Simulation summary

A hydroxyl's O at interstitial H (charge -1; with two electrons trapped on metals) in InGaZnO4 in the amorphous phase was studied in DFT (r2SCAN) (remark: such values missed their lab check; a learned potential made the glass; some sites may ionize in a larger cell; some sites aren't minima in HSE06; most sites include a lasting rearrangement of the glass; most sites are probably less stable than at charge +1), where its average magnitude of C_Q = e²qQ/h for ¹⁷O over the 7 sites with a bonding environment of 1 Ga and 1 Zn equals 5.48 MHz, its average magnitude of C_Q = e²qQ/h for ¹⁷O over the 3 sites with a bonding environment of 1 Ga and 2 Zn equals 5.59 MHz, its average magnitude of C_Q = e²qQ/h for ¹⁷O over the 5 sites with a bonding environment of 2 In and 1 Zn equals 5.28 MHz, its average magnitude of C_Q = e²qQ/h for ¹⁷O over the 11 sites with a bonding environment of 1 In and 1 Ga equals 6.09 MHz, its size of the quadrupole coupling C_Q of ¹⁷O (mean over the 5 sites where it's bonded to 1 In, 1 Ga and 1 Zn) equals 5.46 MHz and its average magnitude of C_Q = e²qQ/h for ¹⁷O over the 3 sites with a bonding environment of 1 In and 1 Zn equals 6.37 MHz.